Crystal & Space group & Case & Functional & Remark & Result \\
\hline
amorphous InGaZnO$_4$ quenched at 270 K/ps & - & O atom (bonded to 3 Ga; 2.71 Å from the defect) at an O vacancy (charge +2; the missing O was bonded to 1 Ga and 2 Zn; nearest metals Zn at 2.2 Å, Zn at 2.4 Å, Ga at 2.5 Å, Ga at 2.7 Å and Ga at 2.7 Å) & HSE06 on r2SCAN geometries & such values missed their lab check; a learned potential made the glass; includes a lasting rearrangement of the glass; the sign means little, as η is near 1 & ¹⁷O quadrupole coupling C_Q (eQV_zz/h) 4.03 MHz \\
B-Ta$_2$O$_5$ & - & tungsten interstitial defect (W$_{i}$), atoms exchanged with reservoirs of the pure elements & rev-vdW-DF2 with HSE06 band edges & a lower state may be missing; an unsure finite-size correction; not checked against measurements & defect formation energy at mid-gap -1.66 eV; ground-state defect charge for E$_F$ − E$_V$ = E$_g$/2 6 e \\
CH$_3$CNCH$_2$* → CH$_2$CNCH$_2$* + H* on Ni/Si-terminated NiSi(111) & - & - & rev-vdW-DF2 & this method missed its lab check & reaction barrier measured from the adsorbed reactant 1.07 eV \\
isolated neutral Co–Zr diatomic system & - & lowest-energy state found, zero impact parameter, as a function of c.m. collision energy & scalar-relativistic LDA & not checked against measurements & distance of closest approach at 1000 eV 0.593 Å; distance of closest approach at 3000 eV 0.4137 Å \\
wurtzite Al$_{0.75}$Sc$_{0.25}$N containing 4.17 at.% lutetium relative to total cations & - & fully relaxed Al$_{34}$Sc$_{12}$Lu$_2$N$_{48}$ supercell, one special quasi-random structure & HSE06 & not checked against measurements & cell length a 3.248 Å; cell parameter c 5.016 Å \\
hydroxylated monoclinic HfO2(-111), with 2.3 terminal OH and 2.3 bridging OH per nm² & - & band of the O-H stretch of hydrogen-bonded OH bonded to two Hf (the lower in wavenumber of 2 such; one mode per cell) at the reacting site after the step O-H* + HfI4 → O-HfI3* + HI, 1.3 nm² cell & PBEsol & not checked against measurements; the product may have lower forms & per-cell infrared absorption intensity for light polarized normal to the surface 38 km/mol \\
monoclinic (P21/c) HfO2 with Ce on 6.25% of the cation sites & - & clamped to the polar phase's (111) plane at -2% biaxial strain, in its own lowest orientation, one quasi-random Hf30Ce2O64 cell & r2SCAN+rVV10 & the monoclinic phase is strongly distorted & volume per cation site 34.53 Å³; mean in-plane stress (tensile positive) -3.4 GPa \\
reaction of HF with SiH(GeH$_3$)$_2$–GeH$_3$ (model compound for SiGe) that cleaves the Si–Ge linkage in aqueous solution & - & associative pathway, 3 additional explicit waters, etchant concentration 1 mol/L & ωB97M-V/SMD//B3LYP-D4 & this method missed its lab check; in ωB97M-V/SMD it lies below a neighboring minimum, so is no barrier from that side & free energy of activation from the separated reactants to the first transition state at 25 °C (Si–F bond formation with 2 hydrogen transfers) 81.5 kJ/mol; G$_{rel}$ of the 3rd TS (H transfer, T = 25 °C, zero at separated reactants) 90.3 kJ/mol \\
an O vacancy with added N near the interface of amorphous Al2O3 on amorphous InGa3Zn2O8 & - & 0.4 Å into the amorphous Al2O3 from interface 2 & HSE06 & one site in one model & net magnetic moment (spin only) in charge state +1 0.00 μB; length of the shortest bond formed by the N atom, with O, charge state +1 1.49 Å; IAO partial charge on N (charge state +1) -0.65 e \\
gaseous Cu(NH2)2 & - & name: diamidocopper & r2SCAN-D4//ωB97X-D3(BJ) & not checked against measurements; the double hybrid and the other functionals disagree & vertical ionization energy 8.05 eV; EA_vert 0.95 eV; adiabatic electron affinity (AEA) 1.29 eV; vertical photodetachment energy of the anion 2.13 eV \\
freestanding anatase (I41/amd) TiO$_2$ (001) slab with 6 cation layers & - & (2×2) surface cell of 57 Å², 1 H$_2$O adsorbed per side & r2SCAN+rVV10 & not checked against measurements & surface stress component parallel to the 7.55 Å lattice vector (positive = tensile) 0.06 N/m; tension-positive surface stress at right angles to the cell's 7.55 Å side 2.16 N/m; magnitude of the surface stress f$_{xy}$ (x along the 7.55 Å cell edge) 0.00 N/m \\
surface decomposition of SiClN(CH$_3$)$_2$* to SiN(CH$_3$)$_2$* + Cl* on the Si termination of TaSi$_2$(10$\bar{1}$2) & - & - & harmonic transition-state theory on RPBE//rev-vdW-DF2 & - & log10 of the forward rate constant in s⁻¹ at 200 °C 7.8; log10 of the forward rate constant in s⁻¹ at 300 °C 8.8; log10 of the forward rate constant in s⁻¹ at 400 °C 9.5; log10 of the reverse rate constant in s⁻¹ at 300 °C, per site at unit coverages 4.9 \\
amorphous In-Ga-Zn oxide (In:Ga:Zn = 4:1:1) & - & O atom (bonded to 2 In and 1 Ga; 2.85 Å from the defect) at an O vacancy holding one H (charge +1; as H on metal; the missing O was bonded to 1 In and 2 Ga; nearest metals Ga at 1.8 Å, In at 2.3 Å, Ga at 2.7 Å, In at 3.6 Å and In at 3.6 Å) & LAK on r2SCAN geometries & such values missed their lab check; a learned potential made the glass & ¹⁷O quadrupole coupling C_Q (eQV_zz/h) 3.23 MHz \\
crystalline germanium (Fd-3m) doped to 1.4×10²¹ cm⁻³ with substitutional gallium (3.12 atomic percent) & - & neutral dopants arranged periodically, fixed undoped r2SCAN cell, without spin-orbit interaction, E$_c$ evaluated at L & r2SCAN & not checked against measurements; the band edge that is followed isn't the host's outermost in this method & calculated forbidden energy gap of the dopant-free host 0.448 eV \\
hydroxyl-terminated β-Ga$_2$O$_3$(010), 5.8 terminal OH and 5.8 bridging OH per nm² & - & reaction O-GaEt2* + H2O → O-GaEt(OH)* + C2H6 (co-reactant's ligand exchange; following O-H* + GaEt3 → O-GaEt2* + C2H6; the grafted Ga is bonded to one O and one OH of the surface), 1.37 nm² simulation cell & transition-state theory on r2SCAN+rVV10 & this method missed its lab check on barriers; a higher saddle may lie on the way; a lower path may exist; the barrier may be largely the molecule's release from another site & lg(k/s⁻¹), adsorbed state → TS, at 400 °C 3.4 \\
SiF adlayer on Si-terminated C54-TiSi$_2$(111) & - & periodic surface cell of 1.36 square nanometres & optB88-vdW//rev-vdW-DF2 & not checked against measurements; the surface itself rearranges; at best metastable in rev-vdW-DF2; lies above a mixture of thinner and denser layers in rev-vdW-DF2 & mean energy of formation per adspecies at a surface density of 12.5 nm⁻², relative to HF(g), SiH$_4$(g) and H$_2$(g) -1.08 eV \\
bare Cu(111) & - & surface Cu atom (bonded to H and 9 Cu, and to Si of the adsorbate; 0.1 Å above the adsorbate-free surface's top heavy atom; one of 2 alike) beside intact adsorbed SiH3Cl, coverage 1.14 per nm² & RPBE ΔSCF on r2SCAN+rVV10 geometries & its lab check passed, but had no case like this; at best metastable, as a reacted form is lower & Cu 2p3/2 core-level binding energy relative to E$_F$ (calibrated against one experimental peak) 933.42 eV; Cu 2p3/2 CLS relative to the substrate component 0.61 eV \\
polar orthorhombic ZrO$_2$ & - & substitutional ruthenium impurity at the zirconium site (RuZr) & r2SCAN with HSE06 band edges & a charge may not be stable; the carriers may be the host's own & highest stable charge state 4 e \\
gaseous MoOCl(OH) & - & name: chloro(hydroxo)oxomolybdenum & PBE0-D3(BJ)//ωB97X-D3(BJ) & the singlet is spin-contaminated, so the true gap may differ much & singlet–triplet electronic energy gap (E$_S$ − E$_T$) 0.25 eV \\
Co(0001) with 1 ML of H in fcc hollow sites & - & reaction SiMe3(NMe2) → SiMe3* + NMe2* (with further changes of bonds; SiMe3(NMe2) = (dimethylamino)trimethylsilane), surface cell area 0.84 nm², p = 10 Pa & transition-state theory on optB88-vdW//r2SCAN+rVV10 & r2SCAN+rVV10 missed its lab check on sticking probabilities; a product has no bond to the surface, and might desorb; another reaction may be faster; other bonds change too; the product can fall back, so it assumes a further step that takes 1 s; with estimated vibrations & lg(r$_{net}$ / s⁻¹) per site, competing pathways excluded, T = 150 °C -27.3; lg(r$_{net}$ / s⁻¹) per site, competing pathways excluded, T = 250 °C -24.6; lg(r$_{net}$ / s⁻¹) per site, competing pathways excluded, T = 350 °C -22.8; lg(r$_{net}$ / s⁻¹) per site, competing pathways excluded, T = 450 °C -21.4 \\
ordered Hf$_{0.5}$Zr$_{0.5}$O$_2$ & Pc & silicon–carbon defect pair (SiHf–CO), ordered alloy, ground-state structure in each charge state & DD-r2SCAN & not checked against measurements & relaxation volume ΔV$_{rel}$ of the -2 charge state, Fermi energy at the valence band edge 9.2 Å³; relaxation volume of the defect with charge -2, electron chemical potential at the CBM 4.9 Å³; dE_f/dε_∥ ((001) biaxial strain, tension positive, charge state -2, E$_F$ = E$_{VBM}$) -198 meV/%; strain sensitivity of the charged-state formation energy at the VBM, q = -2, uniaxial tensile stress along [100], signed per unit tensile strain -23 meV/% \\
H-passivated Si(100)-2×1 with each dimer atom bonded to one H & - & methylsilane adsorbed, 1.18 nm² periodic slab model & ωB97M-V//r2SCAN+rVV10 & not checked against measurements & adsorption energy for molecular (undissociated) adsorption, negative if favourable -0.33 eV \\
first intermediate in the aqueous cleavage of the Si-Si bond of SiH3-SiH3 (a cluster model of silicon) by F⁻ & - & 3 further explicit waters, etchant at 1 mol/L, associative path; at this point: adduct & ωB97M-V/SMD//B3LYP-D4 & - & Si-Si Wiberg bond order (bond to the leaving group) 0.98; central Si atomic charge (IAO) 0.56 e; leaving Si atom charge (IAO) 0.32 e; Wiberg bond order of the new Si–F bond 0.27 \\
reaction Ta(N(CH3)2)(NH)* → Ta(N(CH3)2)N* + H* on N-terminated ε-TaN(10-11) & - & - & optB88-vdW//rev-vdW-DF2 & the same calculation in rev-vdW-DF2 missed its lab check & reaction barrier measured from the adsorbed reactant 0.80 eV \\